Calculated properties

Formula	Space group	Case	Theory	Remark	Result
C5 Ta2 Zr3	-	film, in (100) orientation,, about 14 Å thick ({211} on the underlying cubic axes), with Cr for the outermost Ta	HISS	-	N(E) within ~0.2 eV of E_F 0.189 states/eV per atom; spin polarization near E_F 33.29 %; largest local magnetic moment (spin contribution) 2.512 Bohr magnetons
TaNbRu5Co	P4/mmm	Fe substituting for Co, 1 in 4	HSE06 hybrid DFT	doubtful	substitution energy E_sub -3.59 eV
Ag2HgSnS3Te	Cm	(010) surface, 4.1 Å film	HSE06 hybrid DFT	-	computed bandgap energy 1.77 eV
B1 Cl2 Cs1 O3 Zn2	R32, #155	-	SevenNet-l3i5 (machine-learned potential)	-	incompressibility 23 GPa
Pb3Ti2SnO9	Cm	-	GGA-PBEsol	-	ΔH_f -2.09 eV atom⁻¹
Ca2MnBr6	-	neutral Ca vacancy in a sheet, 27-atom cell	r2SCAN meta-GGA	-	ionization potential (IP) 7.06 eV
Ag1 I1 Mg2 O6	R3, #146	neutral I-on-Mg antisite (site 1 of 2), 40-atom cell	TM	-	total spin moment m_s of the cell 1 Bohr magnetons; largest local magnetic moment (spin contribution) 0.186 Bohr magnetons
(111)-oriented Mg2 Si1 surface	Fm-3m, #225	3.7 Å film	r2SCAN meta-GGA	-	ionization potential (IP) 3.65 eV
As1 Cl2 Hg2	C2/m, #12	neutral Hg-site vacancy (next to 1 As and 1 Cl), 40-atom cell, from the pure elements	SOGGA	doubtful: it includes the strain energy of another functional's geometry	E_f 2.90 eV
AgNCO	R-3	As substituting for N, 1 in 12	r2SCAN meta-GGA	doubtful: the cell isn't fully relaxed	substitution energy E_sub 1.87 eV
(11-20)-oriented Al3 B1 N2 P2 surface	P3m1, #156	6.6 Å film	HSE06 hybrid DFT	doubtful: it includes the strain energy of another functional's geometry	specific surface energy 0.63 J/m2
Cd1 Mg2 Se4 Zn1	Cm, #8	neutral Se-site vacancy (next to 1 Cd, 2 Mg and 1 Zn), 32-atom cell	HSE06 hybrid DFT	-	computed largest E_g near the Fermi energy 1.922 eV; computed HOMO-LUMO gap 1.922 eV
Sr4PtAg	P4/mmm	neutral Sr vacancy, 24-atom cell, from the pure elements	HSE06 hybrid DFT	doubtful: it includes the strain energy of another functional's geometry	E_f 0.56 eV
Au2 Mg3 Pt1	P4/mmm, #123	-	rev-vdW-DF2	-	N(E) within ~0.2 eV of E_F 0.320 states/eV per atom
(010)-oriented Ag2 Se1 surface	Pnma, #62	9.6 Å film	r2SCAN+D3(BJ)-ATM	-	specific surface energy 0.39 J/m2
Al3 Ga4 P7	Imm2, #44	neutral P-site vacancy (site 1 of 4), 28-atom cell	r2SCAN meta-GGA	-	computed largest E_g near the Fermi energy 0.525 eV; computed HOMO-LUMO gap 0.000 eV